| compound | system | functional | result |
|---|---|---|---|
| the transition state of the gas-phase ligand exchange Rh(acac)(cod) + BCl3 → Rh(cod)Cl + BCl2OC(CH3)(CHC(CH3)(O)) | singlet path, step 1 of 2; acac: acetylacetonate, cod: 1,5-cyclooctadiene | ωB97X-D3(BJ) | B–O distance (bond formed in the reaction) 2.27 Å; Mayer bond index of the B-O bond that the reaction creates 0.17 |
| first transition state in the aqueous cleavage of the B-O bond of B(OH)2-OSi(OH)3 (a cluster model of borosilicate glass) by F⁻ | no further explicit waters, etchant at 1 mol/L, associative path; at this point: B-F forms | B3LYP-D4/C-PCM | length of the B–O bond to the leaving group 1.397 Å; magnitude of the imaginary wavenumber 224 1/cm; forming B–F bond distance 2.110 Å; ∠(forming bond, bond to LG) 97 deg |